DFT results

* La2MgMoO6 (P-1, No. 2): r2SCAN+U avg. spin mag. moment per Mo (own + induced) 2 Bohr magnetons
* Ra2VS4 (P21/m): r²SCAN (remark: With all its spins parallel, the crystal lies 25 meV per spin above this order in r2SCAN+rVV10, which is far more than in the model. So its spins don't follow the model, and none of these values can be relied on) avg. spin mag. moment per V (own + induced) 1 Bohr magnetons
* CaTiVO5 (C2/c, No. 15): r2SCAN+U avg. spin mag. moment per V (own + induced) 1 Bohr magnetons
* FePtP (P4/nmm, No. 129): r²SCAN (remark: With all its spins parallel, the crystal lies 54 meV per spin above this order in r2SCAN, which is far less than in the model. So its spins don't follow the model, and none of these values can be relied on) avg. spin mag. moment per Fe (own + induced) 1.64 Bohr magnetons
* NaMnAsO4 (Pnma, No. 62): r2SCAN+U avg. spin mag. moment per Mn (own + induced) 5 Bohr magnetons
* Fe2As3 (R-3c): r²SCAN avg. spin mag. moment per Fe (own + induced) 1.55 Bohr magnetons
* inverse weberite MnFeF5·2H2O: r2SCAN+U avg. spin mag. moment per Mn (own + induced) 5 Bohr magnetons, avg. spin mag. moment per Fe (own + induced) 5 Bohr magnetons
* LiBaFeF6 (P312, No. 149): r2SCAN+U avg. spin mag. moment per Fe (own + induced) 5 Bohr magnetons
* Ni3VTe2Se2 (Cmm2): r²SCAN avg. spin mag. moment per V (own + induced) 2.51 Bohr magnetons
* FeCuSb6 (C2/m, No. 12): r²SCAN avg. spin mag. moment per Fe (own + induced) 0.56 Bohr magnetons
* BaCa2AgF8 (P-1, No. 2): r²SCAN avg. spin mag. moment per Ag (own + induced) 1 Bohr magnetons
* FeVAsO6 (P4_2nm, No. 102): r2SCAN+U avg. spin mag. moment per Fe (own + induced) 5 Bohr magnetons, avg. spin mag. moment per V (own + induced) 1 Bohr magnetons
* V2Ni9As (P4/mmm): r²SCAN avg. spin mag. moment per V (own + induced) 0.91 Bohr magnetons
* CaLaMnRuO6 (Pc, No. 7): r²SCAN avg. spin mag. moment per Mn (own + induced) 4.41 Bohr magnetons, avg. spin mag. moment per Ru (own + induced) 2.41 Bohr magnetons
* Y6MnBr10 (P-1): r2SCAN+rVV10 avg. spin mag. moment per Mn (own + induced) 3 Bohr magnetons
* TlCrVCl6 (P-31c, No. 163): r2SCAN+U+rVV10 avg. spin mag. moment per Cr (own + induced) 3 Bohr magnetons, avg. spin mag. moment per V (own + induced) 3 Bohr magnetons